Simulation summary

Within SevenNet-0 (machine-learned potential), palladosilicide (Pd2Si) (+0.75% uniaxial strain along [11-20]) is found to have a strain energy of 0.142 meV per atom and a tension-positive uniaxial stress of 0.418 GPa. Cu1 Mn1 P2 Y1 (I-4m2, no. 119) was studied in WC (remark: not the ground state), where its formation energy equals -0.80 eV/atom.